Simulation summary

Task: estimate the transition-state theory on optB88-vdW//r2SCAN+rVV10 result for the reaction [C5H4N]* + HfI4 → I* + [C5H4N]HfI3* at a full inhibitor layer of pyridine (bound by pyridine → C5H4N* + ½ H2; 4.7 per nm²), less one molecule per cell, on bare W(110) (1.48 nm² cell, gas at 10 Pa) (remark: not checked against measurements; from a constrained structure, not a true saddle; the top may be a constrained point on the way into the layer; with estimated vibrations).
Answer: log10 of the rate constant of the reaction from the adsorbed state in s⁻¹ (250 °C) 1.4

Task: estimate the r²SCAN result for w-Al$_{0.67}$Sc$_{0.33}$N:Y with Y at 8.33% of cation sites (0 GPa, Al$_{28}$Sc$_{16}$Y$_{4}$N$_{48}$ quasirandom supercell, single configuration, one polar domain) (remark: the same calculation in r2SCAN+rVV10 missed its lab check).
Answer: piezoelectric constant d33 25.0 pm/V, piezoelectric constant d31 -9.3 pm/V, piezoelectric constant d15 -2.8 pm/V and piezoelectric constant d33,f of a clamped film (along c) 12.72 pm/V

Q: What does HSE06-D3//r2SCAN+rVV10 give for atomic O adsorbed on amorphous SiO2 with 4.1 Si-CH3 per nm² (coverage 0.69 per nm², reacted: CH3O (with CH3 from the surface, on Si)) (remark: not checked against measurements; one small patch, and a learned potential made the glass; other products may be lower)?
A: The reactive adsorption energy from the gas (negative if exothermic) is -5.26 eV.

Task: estimate the ωB97M-V/SMD//B3LYP-D4 result for aqueous acid attack by H$_{3}$O⁺ on cluster-modeled SiO$_{2}$ (Si(OH)$_{2}$F-OSi(OH)$_{3}$) with hydrolytic Si-O bond rupture (3 added explicit waters, c(etchant) = 1 mol/L, along the associative path) (remark: this method missed its lab check; probably too high, as the hydronium must stay beside the bond).
Answer: electronic energy of the reactant complex relative to the separated reactants -55.4 kJ/mol, electronic energy of the first transition state relative to the separated reactants (Si-O forms) -23.0 kJ/mol, electronic energy of the first intermediate relative to the separated reactants (adduct) -36.3 kJ/mol, electronic energy of the second transition state relative to the separated reactants (H transfer) -7.8 kJ/mol, electronic energy of the second intermediate relative to the separated reactants (adduct) -10.7 kJ/mol and electronic energy of the third transition state relative to the separated reactants (H transfer) -5.0 kJ/mol

Q: What does transition-state theory on ωB97M-V//PBE0-D3(BJ) give for the gas-phase reaction SnCl3(NiPr2) → SnCl3(NHiPr) + propene (remark: not checked against measurements)?
A: The log10 of the high-pressure rate constant in s⁻¹ (200 °C) is -19.1, the log10 of the high-pressure rate constant in s⁻¹ (300 °C) is -13.4 and the log10 of the high-pressure rate constant in s⁻¹ (400 °C) is -9.4.

Task: estimate the PBE0-D3(BJ)//ωB97X-D3(BJ) result for gaseous SiH(NHtBu) (name: (tert-butylamido)hydridosilicon) (remark: not checked against measurements; more diffuse functions might bind the anion more; the ion is at best metastable).
Answer: adiabatic electron affinity 0.11 eV and anion vertical detachment energy 0.29 eV

Q: What does r²SCAN give for substitutional tantalum in diamond-cubic germanium (spin-polarized, total moment 1 μB at charge state 0 and 2 μB at charge state -1) (remark: such barriers missed their lab check, and real ones can be far lower)?
A: The classical capture barrier from the configuration-coordinate curves (electron capture at charge 0) is 0.71 eV, the Marcus capture barrier (electron capture at charge 0) is 0.69 eV and the Marcus capture barrier (hole capture at charge -1) is 0.11 eV.

Task: estimate the optB88-vdW//r2SCAN+rVV10 result for (cyclopentadienyl)tris(dimethylamido)hafnium adsorbed on a full inhibitor layer of bis(dimethylamino)dimethylsilane (bound by SiMe2(NMe2)2 → SiC6H17N2* + ½ H2; 1.9 per nm²), less one molecule per cell, on bare Ru(0001) surface (1.57 nm² supercell) (remark: not checked against measurements).
Answer: molecular adsorption energy (negative if bound) -1.55 eV

Q: What does ωB97M-V//PBE0-D3(BJ) give for the gas-phase reaction PtCl2(PMe3)2 → PtCl(PMe3)2 + Cl (remark: not checked against measurements)?
A: The bond dissociation enthalpy at 298 K is 394.5 kJ/mol, the Gibbs energy of reaction at 298 K and 1 bar is 349 kJ/mol, the Gibbs energy of reaction at 500 K and 1 bar is 318 kJ/mol and the Gibbs energy of reaction at 700 K and 1 bar is 288 kJ/mol.

Q: What does HISS give for F on O's site in amorphous In-Ga-Zn oxide (In:Ga:Zn = 1:1:4) (at an O site originally bonded to Zn at 1.99 Å, Zn at 2.03 Å, Zn at 2.04 Å, Zn at 2.09 Å, Fermi level at the conduction band minimum, against ½F2 and ½O2) (remark: a learned potential made the glass; not checked against measurements; one site in one model)?
A: The formation energy (charge +1) is -0.55 eV and the formation energy (charge -1) is 0.55 eV.

Task: estimate the optB88-vdW//rev-vdW-DF2 result for Al(MeCp)(CH3) adsorbed on Al/Sc-terminated Al3Sc(111) (remark: the same calculation in rev-vdW-DF2 missed its lab check).
Answer: formation energy (against Al(s), CH4(g) and H2(g)) 5.58 eV

Task: estimate the PBE0-D3(BJ)//ωB97X-D3(BJ) result for the reaction CBr$_{3}$I(g) + e⁻ → CBr$_{3}$(g) + I⁻(g) (remark: not checked against measurements).
Answer: thermochemical threshold energy at 0 K -1.41 eV

Q: What does LDA give for (Ca, Hf)-codoped w-GaN with Ca on 8.33% and Hf on 8.33% of cation sites (0 GPa, Ga$_{40}$Ca$_{4}$Hf$_{4}$N$_{48}$ quasirandom supercell, single configuration, one polar domain) (remark: not checked against measurements)?
A: The elastic constant C11 is 301 GPa, the elastic constant C12 is 137 GPa, the elastic constant C13 is 113 GPa, the elastic constant C33 is 301 GPa and the elastic constant C44 is 79 GPa.

Q: What does PBEsol + defect scattering theory give for off-center C on the V site in VSi$_{2}$ (vanadium disilicide) in P6$_{2}$22, no. 180 (remark: not checked against measurements; only the initial slope, as a whole at.% may add far less)?
A: The residual resistivity in the dilute limit (averaged over directions) is 62.8 μΩ cm per at.%.

Q: What does PBE0-D3(BJ)/SMD//B3LYP-D4 give for the aqueous reaction H2O2 + SiH(SiH3)2(OSiH3) → H2O + Si(OH)(SiH3)2(OSiH3) (undissociated molecules at 1 mol/L in pure water, no explicit solvent) (remark: checked against only a few measurements)?
A: The Gibbs energy of reaction at 25 °C is -423.4 kJ/mol.

Q: What does harmonic transition-state theory on rev-vdW-DF2 give for the reaction CH3N(CH3)CH2CHN(CH2)CH3* → CH3N(CH3)CH2CHN(CH2)CH2* + H* on Si-terminated NiSi2(111) (remark: this method missed its lab check on barriers; the barrier may be too low, as DFT didn't follow the whole path)?
A: The log10 of the forward rate constant in s⁻¹ (200 °C) is 5.0, the log10 of the forward rate constant in s⁻¹ (300 °C) is 6.4, the log10 of the forward rate constant in s⁻¹ (400 °C) is 7.4 and the log10 of the backward rate constant in s⁻¹ (300 °C, per site at unit coverages) is 3.3.

Task: estimate the GGA-PBEsol result for fcc Cu Σ5 (210)[001] symmetric tilt grain boundary with Zn segregant (areal solute density 1.17 atoms/nm²) (remark: the same calculation in r2SCAN missed its lab check).
Answer: segregation energy from its most stable site in bulk Cu (negative if bound) (most stable site) -0.17 eV

Q: What does binary-encounter-Bethe (BEB) theory on Hartree-Fock orbitals with an ωB97M-V threshold give for gaseous BCl2(NEtMe) (name: dichloro(ethylmethylamino)borane) (remark: not checked against measurements)?
A: The total electron-impact ionization cross section at 10 eV is 0.0734 Å², the total electron-impact ionization cross section at 12 eV is 0.359 Å², the total electron-impact ionization cross section at 15 eV is 1.70 Å², the total electron-impact ionization cross section at 20 eV is 5.51 Å², the total electron-impact ionization cross section at 30 eV is 11.3 Å² and the total electron-impact ionization cross section at 50 eV is 16.3 Å².

Q: What does harmonic transition-state theory on rev-vdW-DF2 give for the reaction Co(EtCp)2* → Co(cyclo[C(CHCH3)CHCHCHCH])(EtCp)* + H* on Al/Co-terminated CoAl(110) precovered with 1.9 CH3CH(CH2)CH3 per nm² (surface cell area 1.6 nm²) (remark: this method missed its lab check on clean surfaces' barriers; the program warned about an electronic state; any barrier to entering the layer is left out; may be too fast, as any rise to the separated fragments isn't counted)?
A: The log10 of the reaction probability per collision from the gas (300 °C, if the layer doesn't block it) is 0.0.

Task: estimate the LC-ωPBE-D3(BJ)/SMD//B3LYP-D4 result for the aqueous cleavage of the Si-Ge bond of SiH3-GeH3 (a cluster model of SiGe) by HF2⁻ (3 further explicit waters, etchant at 1 mol/L, associative path) (remark: this method missed its lab check; ωB97M-V's barriers for Ge and SiGe are far above those from measured etch rates).
Answer: Gibbs energy barrier at 25 °C (largest rise from the reactants or any minimum reached first) 93.9 kJ/mol and log10 of the Eyring rate per bond in s⁻¹ (25 °C, 1 mol/L of etchant) -3.7

Q: What does LAK give for Sc3Ni4Si4 in Immm (r2SCAN structure, axes a < b < c)?
A: The mean Fermi velocity is 3.60 ×10⁵ m/s.

Task: estimate the r2SCAN + T-matrix and Boltzmann transport result for calcium at the zinc position in wurtzite zinc oxide (neutral, defect concentration 1 × 10²⁰ cm⁻³) (remark: this method missed its lab check; the longest shear waves are probably too slow).
Answer: mean phonon-defect scattering rate (0.5 THz) 0.10 ns⁻¹ and mean phonon-defect scattering rate (1 THz) 1.1 ns⁻¹

Q: What does DD-PBE0 give for nitrogen substituting for oxygen in amorphous indium gallium zinc oxide (In:Ga:Zn = 1:3:2) (mean across sites) (remark: a learned potential made the glass; not checked against measurements, and a related check on crystals missed)?
A: The transition level below conduction band (+1/-1) is 1.69 eV and the transition level above valence band (+1/-1) is 2.27 eV.

Q: What does r2SCAN+rVV10 give for aniline adsorbed on Mo(110), with half a layer of O in threefold hollows (2×1) (intact molecule, surface coverage 0.89 nm^-2)?
A: The deformation energy of the surface is 0.21 eV, the deformation energy of the adsorbate is 0.06 eV, the interaction energy of the deformed adsorbate and surface is -1.65 eV and the nonlocal dispersion term of the adsorption energy is -0.56 eV.

Q: What does GGA-PBEsol give for layered hexagonal phase of Al$_{0.75}$Sc$_{0.25}$N with an indium cation fraction of 4.17%, constrained to stay flat (stress-free, Al$_{34}$Sc$_{12}$In$_{2}$N$_{48}$ SQS supercell, one configuration) (remark: not checked against measurements)?
A: The lattice constant a is 3.418 Å and the lattice constant c is 4.283 Å.

Q: What does PBE0-D3(BJ)/SMD//B3LYP-D4 with 12 explicit outer waters give for the aqueous equilibrium [Co(NH3)5(H2O)]³⁺ ⇌ [Co(NH3)5(OH)]²⁺ + H⁺ (remark: the same calculation in ωB97M-V/SMD missed its lab check; the method's mean absolute error on like measurements is 2.2 log units)?
A: The pKa at 25 °C is 1.2.

Q: What does rev-vdW-DF2 give for a bilayer heterojunction with a SnS$_{2}$ top layer and a polar CuInP$_{2}$Se$_{6}$ bottom layer (polar layer strained into a √3×√3 on 1×1 coincidence cell at 30° rotation, its side without copper facing SnS$_{2}$ and its dipole pointing the opposite way) (remark: not checked against measurements)?
A: The valence band offset (SnS2's edge minus the polar layer's) is -0.958 eV, the valence band edge of SnS2 relative to the vacuum below the polar layer is -6.432 eV, the conduction band offset (SnS2's edge minus the polar layer's) is -0.269 eV and the conduction band edge of SnS2 relative to the vacuum below the polar layer is -4.883 eV.

Q: What does r²SCAN give for C (carbon) in Fd$\bar{3}$m, no. 227 (compression ∥ [100], all other σ$_{ij}$ = 0) (remark: on a k-mesh that may miss the band edges)?
A: The theoretical band gap (at 22% compressive strain) is 0.00 eV, the theoretical band gap (at 24% compressive strain) is 0.00 eV, the theoretical band gap (at 26% compressive strain) is 0.00 eV, the theoretical band gap (at 28% compressive strain) is 0.00 eV and the theoretical band gap (at 30% compressive strain) is 0.00 eV.

Q: What does HSE06 on r2SCAN geometries give for an O atom (bonded to 2 Ga and 1 Zn at 1.84 to 2.00 Å) in a-InGaZnO (In:Ga:Zn = 2:2:1) (undefected host, quenched structure no. 3) (remark: such values missed their lab check; a learned potential made the glass)?
A: The quadrupole coupling C_Q of ¹⁷O is 4.30 MHz.

Task: estimate the ωB97M-V//ωB97X-D3(BJ) result for the gas-phase dissociative electron attachment e⁻ + ZnEt2(NCMe) → ZnEt(NCMe)⁻ (as loosely held pieces) + C2H5 (NCMe: acetonitrile) (remark: not checked against measurements).
Answer: thermochemical threshold energy at 0 K 1.81 eV

Q: What does r2SCAN+rVV10 give for the reaction N-H* + Ru(dmbd)(CO)3 → N-Ru(CO)3(dmbd·H)* (Ru(dmbd)(CO)3 = tricarbonyl(2,3-dimethylbutadiene)ruthenium) on AlN(0001) with 3/4 ML NH$_{2}$ and 1/4 ML NH$_{3}$ on the top-layer Al atoms (1.00 nm² supercell) (remark: this method missed its lab check on barriers; the polar slab has an unscreened field)?
A: The activation barrier (from the adsorbed state) is 2.63 eV and the transition-state energy (relative to the separated reactants) is 1.96 eV.

Task: estimate the LDA result for tetragonal (P42/nmc) Hf0.5Zr0.5O2 with Er on 18.8% of the cation sites and compensating vacancies on 4.69% of the O sites (stress-free, one quasi-random Hf13Zr13Er6O61 cell) (remark: the same calculation in r2SCAN+rVV10 missed its lab check; the tetragonal cell is distorted, and is tetragonal only on average; nearer to cubic than to tetragonal).
Answer: mean static permittivity (at fixed strain) 27.7, lowest principal static permittivity (at fixed strain) 25.2, middle principal static permittivity (at fixed strain) 27.1 and highest principal static permittivity (at fixed strain) 30.8